Calculated properties

## HfGeAs2 (space group P4/nmm)
r²SCAN+rVV10 results
mean atomic volume: 18.6 Å³ per atom

## CaLaCo2N2 (space group P-4m2, No. 115)
r2SCAN results
maximum atomic magnetic moment μ_max: 1.22 μ_B
magnetic polarization J: 0.00 T
absolute spin polarisation at the Fermi level: 0.00 %
magnetic energy difference ΔE = E_other − EFM (lowest-energy other order): -26.5 meV per magnetic atom

## zinc blende CrN
r2SCAN results
net magnetic moment μ: 1.06 μ_B/atom

## LaMnFeCrN4 (space group P2_1/c, No. 14)
r2SCAN results
mean atomic volume: 12.2 Å³ per atom

## α-RbN3
r2SCAN results
net magnetic moment μ: 0.00 μ_B/atom

## ZrTa2Ge3 (space group Pbcm, No. 57)
r2SCAN results
net magnetic moment μ: 0.00 μ_B/atom

## YRhZnSi (space group Cmcm, No. 63)
r2SCAN results
ρ_calc: 6.67 g/cm³
energy above the convex hull of competing phases: 13 meV per atom
cohesive energy (E_coh): 4.83 eV per atom
electronic density of states at the Fermi level N(EF): 0.48 per eV per atom

## AlGe2N3 (space group Pnma, No. 62)
r2SCAN results
formation enthalpy: -0.45 eV per atom

## PtAu2MoO6 (space group P2/c, No. 13)
r2SCAN results
ρ_calc: 8.77 g/cm³
energy above the convex hull of competing phases: 70 meV per atom
cohesive energy (E_coh): 4.49 eV per atom

## Nb2S3 (space group Pnnm, No. 58)
r²SCAN+rVV10 results
ρ_calc: 5.18 g/cm³
cohesive energy (E_coh): 5.91 eV per atom
electronic density of states at the Fermi level N(EF): 0.102 per eV per atom
measured: Nb2S3 (phase not stated): density 6 g/cm³ (x-ray)

## K2RuO2 (space group P-42m, No. 111)
r2SCAN results
modulus of elasticity in shear: 10 GPa
Young's modulus of elasticity: 25 GPa

## Zr3Ti3MnSb2 (space group P-62m, No. 189)
r2SCAN results
formation enthalpy: -0.53 eV per atom

## AgMn2InTe4 (space group I-42m, No. 121)
r²SCAN+rVV10 results
maximum atomic magnetic moment μ_max: 4.32 μ_B
magnetic polarization J: 0.00 T
magnetic energy difference ΔE = E_other − EFM (lowest-energy other order): -67 meV per magnetic atom

## CrSbSe3 (space group Pnma)
r²SCAN+rVV10 results
ρ_calc: 5.81 g/cm³
energy above the convex hull of competing phases: -24 meV per atom
cohesive energy (E_coh): 3.52 eV per atom

## CuNi4Se5 (space group C2/c, No. 15)
r²SCAN+rVV10 results
net magnetic moment μ: 0.00 μ_B/atom

## Mn7Ge (space group Imm2, No. 44)
r2SCAN results
mean atomic volume: 14.0 Å³ per atom

## Ti2OSe2 (space group Pnma, No. 62)
r²SCAN+rVV10 results
mean atomic volume: 16.8 Å³ per atom

## GeWO4 (space group Pnna)
r²SCANh results
net magnetic moment μ: 0.00 μ_B/atom

## Co2MnSi (010) surface (space group Imm2, No. 44)
r2SCAN results
surface energy σ: 1.94 J/m²

## Li3Mo4O5N3 (space group Cmc2_1, No. 36)
r²SCANh results
formation enthalpy: -1.65 eV per atom

## Sc2Ti2O7 (space group C2/m, No. 12)
HSE06 results
calculated bandgap energy: 3.96 eV

## Au4BeCd3 (112) surface (space group I4/mmm, No. 139)
r²SCAN+rVV10 results
remark: perhaps lowered by a distortion
surface energy σ: 0.75 J/m²

## CrCl2 (space group P2_1/c, No. 14)
r²SCAN+rVV10 results
ρ_calc: 3.20 g/cm³
energy above the convex hull of competing phases: 38 meV per atom
cohesive energy (E_coh): 3.53 eV per atom
measured: CrCl2 (Pnnm): cohesive energy 3.58 eV per atom (heats of formation); CrCl2 (orthorhombic, Pnnm): density 2.878 g/cm³

## corundum-type Ti2O3 (space group R-3c)
r2SCAN results
ρ_calc: 4.63 g/cm³
energy above the convex hull of competing phases: -21 meV per atom
cohesive energy (E_coh): 6.73 eV per atom
measured: density 4.53 g/cm³ (298 K), cohesive energy 6.641 eV per atom (heats of formation)

## Sr8V6O19 (space group C2, No. 5)
r²SCAN+U results
remark: not an altermagnet
spin polarisation of the current along its most favourable direction: 0.00 %
largest altermagnetic splitting between spin-up and spin-down bands: 0.00 eV
avg. altermagnetic splitting ΔE_avg: 0.000 eV

## In2SiO5 (space group Pbcm, No. 57)
r2SCAN results
net magnetic moment μ: 0.00 μ_B/atom

## VPd2 (space group C2/c), double counting: fixed, bands: pbesol, kelvin: 600
PBEsol+DMFT at 600 K with a fixed double counting, paramagnetic results
band gap of the paramagnetic state from DMFT: 0.0 eV
m*/m_band (DMFT): 1.70
coefficient of the T-linear electronic heat capacity per formula unit in DMFT: 12.3 mJ/(mol K²)
max. long-lived local moment mz (DMFT, PM phase): 1.00 μ_B
highest DMFT-calculated instantaneous local moment along the quantization axis: 2.21 μ_B

## Sc3Ge (space group P63/mmc)
r2SCAN results
compression modulus: 76 GPa

## Li2C2O4·10H2O (space group P-1, No. 2)
r²SCAN+rVV10 results
modulus of elasticity in shear: 9 GPa
Young's modulus of elasticity: 23 GPa

## CsNbN2 (111) surface (space group Fd-3m, No. 227), alt. termination
r2SCAN results
remark: may be polar
surface energy σ: 1.18 J/m²

## NiAs-type MnSb (11-20) surface
r2SCAN results
vacuum work function: 4.53 eV

## Na3RhO2 (space group Ibam, No. 72)
r2SCAN results
ρ_calc: 4.06 g/cm³
energy above the convex hull of competing phases: 147 meV per atom
cohesive energy (E_coh): 3.45 eV per atom
electronic density of states at the Fermi level N(EF): 0.74 per eV per atom